Calculations on a vacancy–F defect pair (VO–FO) in low quartz (SiO2) (charge 0, spin 1/2, about C1 symmetry, nucleus: O with 2 Si at 1.61 Å, 3.47 Å from the atom with the most spin) with hybrid DFT (HSE06) yield a site-projected net spin of p character (PAW sphere) of 0.012 electrons.

Calculations on C on Si's site next to C on Si's site in beta-Si3N4 (P63/m) (charge +1, spin 1/2, about Cs symmetry, nucleus: N with 1 C at 1.46 Å and 1 Si at 1.79 Å, with the most spin) with hybrid DFT (HSE06) yield a site-projected net spin of p character (PAW sphere) of 0.538 electrons.

Calculations on an O–Si defect pair (O_i–Si_Hf) in monoclinic HfO2 (P21/c) (charge +1, spin 1/2, about C1 symmetry, nucleus: O with 3 Hf at 2.04 to 2.10 Å, 2.51 Å from the atom with the most spin) with hybrid DFT (HSE06) yield a site-projected net spin of p character (PAW sphere) of 0.018 electrons.